When NaLi2BiI6 [R3] (+1.5% biaxial strain in the (0001) plane) is calculated with PET-OMat-S (machine-learned potential), the atomic volume is 37.5 Å^3/atom. We ran r2SCAN on Hf5FeS6 [P-31m] (remark: not the ground state) and found that its atomic volume is 16.7 Å^3/atom.